With ωB97M-V//r²SCAN+rVV10 with a CCSD(T) cluster correction, we obtain for the reaction O-H* + SiMe3(NEt2) → O-SiMe2(NEt2)* + CH4 (first ligand exchange) on amorphous SiO2 with 4.1 OH per nm² (1.45 nm² cell) (remark: r2SCAN+rVV10 missed its lab check on barriers; one patch of a glass that a learned potential made) an activation barrier relative to the adsorbed state of 1.75 eV, an apparent barrier referenced to separated reactants of 0.69 eV, an E_a,rev (from adsorbed products) of 2.72 eV and an overall reaction barrier, maximum energy rise from any state to a subsequent state, including product desorption of 1.75 eV.

Calculations on the reaction CH3Cl(g) → CH3* + Cl* (dissociative adsorption; CH3 goes to the C atom and Cl to the Si atom) at an atom of a step's edge and a top atom bonded to it (bare Si and bare C) on 4H-SiC(000-1) with bilayer-height steps and H termination away from the reaction site (surface cell area 2.62 nm²) with RPBE//r²SCAN+rVV10 (remark: r2SCAN+rVV10 missed its lab check on barriers) yield an activation barrier relative to the adsorbed state of 0.82 eV, an apparent barrier referenced to separated reactants of 0.90 eV, a reverse reaction barrier of 3.93 eV and an overall kinetic barrier (largest cumulative energy climb between any state and a later one) of 0.90 eV.

Calculations on the etch step (*Si)SiH2(OH) + HF(g) → *SiH + SiH2F(OH)(g) (HF breaking the last Si-Si back bond) on Si(111), with one H on each top Si atom (1.15 nm² cell) with HSE06-D3(BJ)//r²SCAN+rVV10 (remark: r2SCAN+rVV10 missed its lab check on barriers) yield an activation barrier relative to the adsorbed state of 1.65 eV, an energy of the TS referenced to the separated reactants of 1.25 eV and a reverse activation barrier relative to the adsorbed products of 2.51 eV.

Calculations on the reaction SiMe3* → SiMe2* + Me* (further dissociation; following SiMe3(NMe2) → SiMe3* + NMe2*; the grafted Si is bonded to one Al of the surface) on clean aluminum (111) surface (surface cell area 1.10 nm²) with r²SCAN+rVV10 (remark: not checked against measurements) yield a forward barrier from the beginning of the reaction path of 1.30 eV and a reverse reaction barrier of 1.01 eV.

With HSE06-D3(BJ)//r²SCAN+rVV10, we obtain for the reaction N-SiH2I* + NH3 → N-SiH2(NH2)* + HI (co-reactant's ligand exchange; following N-H* + SiH2I2 → N-SiH2I* + HI; the grafted Si is bonded to one NH of the surface) on NH2/NH-terminated β-Si3N4(0001) (6.0 NH2 nm⁻², 6.0 NH nm⁻²) (surface cell area 1.50 nm²) (remark: r2SCAN+rVV10 missed its lab check on barriers) an activation barrier relative to the adsorbed state of 0.41 eV, an apparent barrier referenced to separated reactants of 0.07 eV, an E_a,rev (from adsorbed products) of 0.67 eV and an overall reaction barrier, maximum energy rise from any state to a subsequent state, including product desorption of 1.21 eV.

With RPBE//r²SCAN+rVV10, we obtain for the etch step (*Ge)2SiCl2 + HCl(g) → (*Ge)SiCl3 + *GeH (HCl breaking the Si-Ge back bond; once the site has reacted with 1 Cl2) on Si0.5Ge0.5(100)-(2×1):Cl (one Cl per dimer atom) (central Si with r(Si–Cl) = 2.03, 2.09 Å and r(Si–Ge) = 2.37, 2.43 Å before reaction, scissile bond 2.37 Å, A_cell = 1.22 nm²) (remark: r2SCAN+rVV10 missed its lab check on barriers; a lower path may exist; includes the strain of a crowded layer; one random arrangement of the alloy; other bonds change too) an activation barrier relative to the adsorbed reactants of 2.06 eV, a ΔE‡ measured from the separated reactants of 2.15 eV, an activation energy of the reverse reaction of 1.61 eV and an E_a,overall (largest value of later-state energy minus earlier-state energy) of 2.15 eV.

Calculations on the ligand transfer F* + Al(CH3)3 → CH3* + AlF(CH3)2, which hands CH3 to a top Al atom (originally bonded to 5 F) on α-AlF3 (11-20) surface (surface unit cell of 1.39 nm²) with ωB97M-V//r²SCAN+rVV10 (remark: r2SCAN+rVV10 missed its lab check on barriers; a higher saddle may lie on the way) yield an activation barrier relative to the adsorbed state of 0.25 eV, an energy of the TS referenced to the separated reactants of -1.73 eV, a reverse activation barrier relative to the adsorbed products of 0.42 eV and an overall activation energy with desorption included, taken as the largest climb from any state to a later one of 1.81 eV.

Calculations on the reaction C3H9OSi* + H2O → C3H10OSi + OH* at a full inhibitor layer of chlorotrimethylsilane (bound by SiMe3Cl + H* → SiC3H9* + HCl; 2.5 per nm²) on non-crystalline HfO2 with 6.7 surface OH groups per square nanometer (1.19 nm² surface unit cell) with HSE06-D3(BJ)//r²SCAN+rVV10 (remark: r2SCAN+rVV10 missed its lab check on layers' densities and losses; one patch of a glass that a learned potential made) yield an activation energy from the adsorbed state of 1.09 eV, a transition-state energy referenced to the reactants at infinite separation of 0.20 eV, an energy change of reaction from isolated reactants to adsorbed products of -0.12 eV, a reaction energy between isolated reactants and isolated products of 0.62 eV and an energy of desorption of the volatile product of 0.74 eV.

Calculations on the reaction Si2H6(g) → Si2H5* + H* (dissociative adsorption) at two bonded surface atoms (bare Ge and bare Ge) on otherwise H-covered Ge(110) (1.36 nm² cell) with HSE06-D3(BJ)//r²SCAN+rVV10 with a ωB97M-V cluster correction (remark: r2SCAN+rVV10 missed its lab check on barriers) yield an activation barrier relative to the adsorbed state of 0.88 eV, an apparent barrier referenced to separated reactants of 0.33 eV, a reverse reaction barrier of 2.13 eV and an overall kinetic barrier (largest cumulative energy climb between any state and a later one) of 0.88 eV.

With r²SCAN+rVV10, we obtain for the reaction Be (adatom) + In (top layer) → Be (top layer) + In (adatom) (an adatom's exchange into the top layer) on clean (11-20) face of InN (surface cell area 1.40 nm²) (remark: not checked against measurements) an E_a of 0.62 eV, a reverse barrier from an intermediate of 2.85 eV and an overall kinetic barrier (largest cumulative energy climb between any state and a later one) of 0.62 eV.

Calculations on the reaction CHO2* + H2 → HCOOH + H* at a full inhibitor layer of HCOOH (bound by HCOOH + OH* → CHO2* + H2O; 4.5 per nm²) on amorphous Al2O3 with 7.2 OH per nm² (1.11 nm² cell) with HSE06-D3(BJ)//r²SCAN+rVV10 (remark: r2SCAN+rVV10 missed its lab check on layers' densities and losses; one patch of a glass that a learned potential made; the slab has a lower form) yield an activation energy from the adsorbed state of 1.49 eV, a transition-state energy referenced to the reactants at infinite separation of 1.40 eV, an energy change of reaction from isolated reactants to adsorbed products of 1.09 eV, a reaction energy between isolated reactants and isolated products of 2.05 eV and an energy of desorption of the volatile product of 0.97 eV.

Calculations on the reaction OH* + BuSH → SBu* + H2O (BuSH = butanethiol) on OH-terminated a-MoO3 (4.1 OH/nm²) as a model for molybdenum native oxide (1.46 nm² surface unit cell) with r²SCAN+rVV10 (remark: this method missed its lab check on barriers; one patch of a glass that a learned potential made) yield an activation energy from the adsorbed state of 1.01 eV and a transition-state energy referenced to the reactants at infinite separation of 0.12 eV.